Simulation summary

CsFe<sub>2</sub>PdBr<sub>8</sub> (P1, No. 1) by r2SCAN+U+rVV10 → local magnetic moment on Pd -0.98 Bohr magnetons
Li₄CeCu₃F₁₂ (Im3̄) by r2SCAN+U → local magnetic moment on Ce 0.96 Bohr magnetons, local magnetic moment on Cu 0.55 Bohr magnetons
NaScVBr6 (P-31c) by r2SCAN+U+rVV10 → local magnetic moment on V 2.58 Bohr magnetons
Cr<sub>4</sub>GeSiC<sub>2</sub> (P-6m2, No. 187) by r2SCAN → local magnetic moment on Ge -0.11 Bohr magnetons, local magnetic moment on Si 0.07 Bohr magnetons, local magnetic moment on C -0.06 Bohr magnetons
Na4LiCe3Se8 (R-3m) by r2SCAN+rVV10 → local magnetic moment on Ce 0.41 Bohr magnetons
Sc<sub>2</sub>MnIn (P4/mmm, No. 123) by r2SCAN → local magnetic moment on Sc -0.30 Bohr magnetons, local magnetic moment on Mn 3.95 Bohr magnetons
Tl<sub>3</sub>ZrBr<sub>6</sub> (P2<sub>1</sub>/c, No. 14) by r2SCAN+rVV10 → local magnetic moment on Zr 0.59 Bohr magnetons
Na<sub>2</sub>PuF<sub>8</sub> (I4/mmm, No. 139) by r2SCAN → local magnetic moment on Pu 1.99 Bohr magnetons, local magnetic moment on F -0.03 Bohr magnetons
Ni<sub>13</sub>Pt<sub>2</sub> (P-1, No. 2) by r2SCAN → local magnetic moment on Pt 0.36 Bohr magnetons
TlCr2HfO8 (P2/c) by r2SCAN+U → local magnetic moment on Cr 0.44 Bohr magnetons
Ce<sub>2</sub>Y<sub>3</sub>PuS<sub>6</sub> (C2/m, No. 12) by r2SCAN → local magnetic moment on Ce 1.00 Bohr magnetons, local magnetic moment on Pu 5.07 Bohr magnetons
Ti<sub>5</sub>CoSb<sub>2</sub> (I4/mcm, No. 140) by r2SCAN → local magnetic moment on Co 0.88 Bohr magnetons
Ti<sub>2</sub>Cu<sub>3</sub>Si (P6<sub>3</sub>/mmc, No. 194) by r2SCAN → local magnetic moment on Ti 0.99 Bohr magnetons, local magnetic moment on Cu 0.06 Bohr magnetons, local magnetic moment on Si -0.06 Bohr magnetons
LaSc<sub>2</sub>Co<sub>9</sub> (R-3m, No. 166) by r2SCAN → local magnetic moment on La -0.25 Bohr magnetons, local magnetic moment on Sc -0.44 Bohr magnetons
VNi<sub>2</sub>Pt<sub>5</sub> (Pbam, No. 55) by r2SCAN → local magnetic moment on V -1.03 Bohr magnetons, local magnetic moment on Ni 0.71 Bohr magnetons
AgMnO<sub>3</sub> (P-1, No. 2) by r2SCAN+U → local magnetic moment on Ag -0.39 Bohr magnetons, local magnetic moment on Mn 2.58 Bohr magnetons